When a Co substitutional on Ir (Co(Ir)) in Bi2IrMg6 [P31m] (1 in 6) is calculated with r2SCAN+rVV10 (remark: doubtful), the net spin moment of the cell is 1.396 μB.
When the (010) surface of CdBiS2Cl [C2/m] (7.9 Å film) is calculated with HSE06, the calculated smallest direct gap is 2.947 eV.
We ran rVV10 on a neutral Se vacancy (site 2 of 9) in Hf4TaSSe9 [P1] (30-atom cell, from the pure elements) and found that its defect formation energy is 3.10 eV.
We ran PBEsol on a neutral Ti-site vacancy (V(Ti)) (14-fold site) in AlTi2 [P6_3/mmc] (36-atom cell, Al-rich) and found that its defect formation energy is 1.79 eV.
We ran PBEsol+DMFT on BaCa2O12Sr3Tc2 [P-4] and found that its largest lasting moment of a d shell in the paramagnet is 0.718 μB, its largest instantaneous moment of a d shell is 1.752 μB and its mass enhancement of the quasiparticles is 1.649.
When a neutral Pt-site vacancy (V(Pt)) in CaLa2Pt2 [P4/mbm] (30-atom cell) is calculated with r2SCAN, the density of states within about 0.4 eV of the Fermi level is 0.833 states/eV per atom.
When a thin (11-20)-oriented layer of CF2Ho2 (about 7 Å thick, with Er for the outermost Ho) is calculated with PBEsol, the net moment is 1.40 μB/atom.
We ran HSE06 on Zn substituting for Cu in LaYAgCu [P4mm] (1 in 8) and found that its density of states within about 0.4 eV of the Fermi level is 0.684 states/eV per atom.
We ran PET-OMat-S (machine-learned potential) on FePd3Ti4 [P4/mmm] and found that its lowest optical phonon at the zone centre (negative if imaginary) is 51.44 cm⁻¹.
We ran HSE06 on a thin (001)-oriented layer of Mg2O3Zn (about 13 Å thick ({100} on the underlying cubic axes)) and found that its electron affinity is 2.64 eV.
When Au4CaGa3Sr2 [P-4m2] is calculated with HSE12s, the density of states within about 0.4 eV of the Fermi level is 0.410 states/eV per atom.
We ran r2SCAN0 on a neutral Tl-on-At antisite in TlAt [Fm-3m] (32-atom cell) and found that its net spin moment of the cell is 2 μB and its largest spin moment on one atom is 0.279 μB.
When a neutral Nb-site vacancy (V(Nb)) (site 1 of 2) in MoNb2S8Ta [Pmm2] (24-atom cell) is calculated with LAK, the density of states within about 0.4 eV of the Fermi level is 0.464 states/eV per atom.
We ran PET-OMat-S (machine-learned potential) on Hg substituting for Al in SrGaAlS4 [P4/nbm] (1 in 4) and found that its substitution energy is 3.98 eV.
When a (100)-oriented PbSe2Sn surface [P4/nmm] (8.7 Å film) is calculated with HISS, the calculated smallest direct gap is 1.383 eV.
When Ta substituting for Nb (site 2 of 2) in Nb2MoSe4Te2 [P3m1] (25% Ta) is calculated with optB88-vdW (remark: doubtful: a missing or small moment may come from starting with too little spin, or none), the spin polarisation near the Fermi level is -0.10 %, the net spin moment of the cell is 0.196 μB and the largest spin moment on one atom is 0.111 μB.